[optB86b-vdW] a bilayer of GaSe-type GaInS2 (S-Ga-In-S from the bottom) on SnS2 in AbC CbbC stacking, sites lettered from the bottom, anions in capitals, strained to a common lattice (remark: not checked against measurements): energy relative to AbC AccA stacking = 77.10 meV per unit cell, vdW gap d_vdW (atomic plane to atomic plane) = 3.696 angstrom, potential step (top vacuum minus bottom vacuum) = -337.4 mV
[rev-vdW-DF2] a bilayer of GaSe-type GaInS2 (S-In-Ga-S from the bottom) on PtSe2 midway between AbC AccA and AbC BaaB stacking, sites lettered from the bottom, anions in capitals, strained to a common lattice (remark: not checked against measurements; sensitive to the choice of valence shells): energy relative to AbC AccA stacking = 19.23 meV per unit cell, vdW gap d_vdW (atomic plane to atomic plane) = 3.084 angstrom